Computed values

At the r2SCAN+rVV10 with HSE06 band edges level, the YIr2(100)/copper zinc germanium selenide (001) contact (remark: this method failed a lab check: a barrier's change between two metals on one substrate) shows an electron barrier of 0.11 eV and a hole barrier of 0.68 eV.